{"formula": "Sn5Sb", "sg": "P6/mmm", "xc": "r2SCAN meta-GGA", "ħω_p [eV]": 8.96, "square root of the mean-square Fermi velocity [×10⁵ m/s]": 13.6, "electrical resistivity times electron MFP [×10⁻¹⁶ Ω m²]": 8.58, "lowest plasma frequency ω_p [eV]": 8.19, "Drude plasma energy (maximum over directions) [eV]": 9.33, "resistivity × MFP along the best axis [×10⁻¹⁶ Ω m²]": 8.15}
{"formula": "NbTeSe4", "sg": "C2/c", "xc": "r²SCAN+rVV10", "calculated band gap E_g [eV]": 0.00}
{"formula": "CrB", "sg": "Pnma", "xc": "r2SCAN meta-GGA", "net magnetization [Bohr magnetons per atom]": 0.00}
{"formula": "V2RhPt9", "sg": "P4/mmm", "xc": "r2SCAN meta-GGA", "G-modulus [GPa]": 106, "elastic modulus [GPa]": 279, "Poisson ratio": 0.32, "mass per unit volume [g/cm^3]": 18.3, "bulk modulus −V(∂P/∂V) [GPa]": 253, "universal anisotropy factor A_U": 0.29}
{"formula": "In1 Se4 Sn1 Zn1", "sg": "#74", "xc": "r²SCAN+rVV10", "average Bader volume of Zn [Å^3]": 15.5, "average Bader volume of In [Å^3]": 16.6, "average Bader volume of Sn [Å^3]": 19.1, "average Bader volume of Se [Å^3]": 31.1}
{"formula": "F6 K1 Mn1", "sg": "#2", "xc": "r²SCAN+U", "net magnetization [Bohr magnetons per atom]": 0.25}
{"formula": "Cr4 Hf1 Ti1", "sg": "#216", "xc": "r2SCAN meta-GGA", "bulk modulus B [GPa]": 206}
{"formula": "C9H10N4O2", "sg": "#2", "xc": "r²SCAN+rVV10", "G-modulus [GPa]": 5.6, "elastic modulus [GPa]": 14.8, "Poisson ratio": 0.32, "mass per unit volume [g/cm^3]": 1.49, "bulk modulus −V(∂P/∂V) [GPa]": 12.8, "universal anisotropy factor A_U": 7.5}
{"formula": "CaCo3Rh3As4", "sg": "P-6m2", "xc": "r2SCAN meta-GGA", "n(As 4p) per atom summed over filled states": 3.7, "occupied As 4p band center relative to the Fermi level [eV]": -4.72}
{"formula": "Nb2PdSe2S4", "sg": "C2/m", "xc": "r²SCAN+rVV10", "G-modulus [GPa]": 24.4, "elastic modulus [GPa]": 61.8, "Poisson ratio": 0.26, "mass per unit volume [g/cm^3]": 5.25, "bulk modulus −V(∂P/∂V) [GPa]": 33.9, "universal anisotropy factor A_U": 3.4}
{"formula": "MgNiAl4", "sg": "Pmma", "xc": "r2SCAN meta-GGA", "n(Ni 3d) per atom summed over filled states": 8.9, "occupied Ni 3d band center relative to the Fermi level [eV]": -2.96, "n(Al 3p) per atom summed over filled states": 2.4, "occupied Al 3p band center relative to the Fermi level [eV]": -4.04}
{"formula": "In8 Pd3 Sr3", "sg": "#12", "xc": "r2SCAN meta-GGA", "ρλ product along the least favorable axis [×10⁻¹⁶ Ω m²]": 39.2}